Compound & Case & Method & Remark & Quadrupole coupling C_Q of ¹⁷O [MHz] & Field-gradient asymmetry η \\
\hline
a-InGaZnO$_4$ (cooling rate 270 K/ps) & O atom (of a hydroxyl; neighbours Ga at 1.87 Å (which has 4 O), Zn at 2.09 Å (5 O), Ga at 2.29 Å (5 O); H at 0.980 Å; 0.98 Å from the defect) at interstitial H (charge -1; as a hydroxyl; nearest metals Ga at 2.3 Å, Ga at 2.3 Å, Zn at 2.4 Å, Zn at 2.5 Å and In at 3.2 Å) & HSE06 on r2SCAN geometries & such values missed their lab check; a learned potential made the glass; metals trap two of the electrons, and in HSE06 such forms are almost never as stable as charge +1; includes a lasting rearrangement of the glass & -4.74 & 0.82 \\